DFT (r2SCAN) predicts that ScInGe [F-43m] has a density of states N(E) averaged over approximately E_F ± 0.2 eV of 0.884 states/eV per atom and a mean magnitude of the group velocity on the Fermi surface of 4.607 10⁵ m/s.
DFT (PBEsol) gives MnCo2Fe3 [P-3m1, trigonal] a density of states N(E) averaged over approximately E_F ± 0.2 eV of 1.007 states/eV per atom, a spin polarisation near the Fermi level of 28.15 % and a largest atomic spin magnetic moment of 2.545 μB.
DFT (PBE) gives lithium zinc antimonide [P4/nmm, tetragonal] (+1% biaxial strain in the (100) plane) (remark: doubtful) a density of states N(E) averaged over approximately E_F ± 0.2 eV of 0.076 states/eV per atom and a direction-averaged in-plane stress σ_ip (positive for tension) of 0.820 GPa.
DFT (PBE) gives heazlewoodite-type nickel subselenide (-0.5% biaxial strain in the (0001) plane) a density of states N(E) averaged over approximately E_F ± 0.2 eV of 0.440 states/eV per atom, a strain-induced change in total energy of 0.648 meV atom⁻¹ and a direction-averaged in-plane stress σ_ip (positive for tension) of -1.197 GPa.
LAK gives CuPt3 [Pmmm, orthorhombic] a density of states N(E) averaged over approximately E_F ± 0.2 eV of 1.264 states/eV per atom.
TPSS gives PbGeSe3 [R3m, rhombohedral] a density of states N(E) averaged over approximately E_F ± 0.2 eV of 0.451 states/eV per atom.
AM05+SOC gives AlHf3C [Pm-3m, cubic] (on the lattice of Ti3AlC) a density of states N(E) averaged over approximately E_F ± 0.2 eV of 0.347 states/eV per atom.
DFT (PBE) gives AuIn4 [Ccce] (+1.5% biaxial strain in the (001) plane) a density of states N(E) averaged over approximately E_F ± 0.2 eV of 0.407 states/eV per atom, a strain-induced change in total energy of 2.311 meV atom⁻¹ and a direction-averaged in-plane stress σ_ip (positive for tension) of 0.850 GPa.
DFT (PBEsol) gives BiGaAg3Ni3 [Pmm2, orthorhombic] a density of states N(E) averaged over approximately E_F ± 0.2 eV of 0.554 states/eV per atom.
r2SCAN+rVV10 gives C16 Zr2Ni [I4/mcm] a density of states N(E) averaged over approximately E_F ± 0.2 eV of 0.942 states/eV per atom.
DFT-LDA gives β-lithium aluminide (-1.5% biaxial strain in the (001) plane) a density of states N(E) averaged over approximately E_F ± 0.2 eV of 0.179 states/eV per atom and a mean magnitude of the group velocity on the Fermi surface of 5.490 10⁵ m/s.
DFT (PBEsol) gives Ni2PtCoFe6 [P4mm, tetragonal] a density of states N(E) averaged over approximately E_F ± 0.2 eV of 0.905 states/eV per atom, a spin polarisation near the Fermi level of -45.93 % and a largest atomic spin magnetic moment of 2.747 μB.